First-principles data

Ge diffusion via the Si³⁺-NH-Ge path, with NH on the O site and Ge on the Si⁴⁺ site, at a -6.0%-strained Si(110)/SiO2 interface (model C, across site 3, ∠Si-O-Si = 130°) by PET-MAD (a learned potential) => formation energy with the atom's chemical potential taken in crystalline Si 4.54 eV, E_final − E_initial for the jump -1.64 eV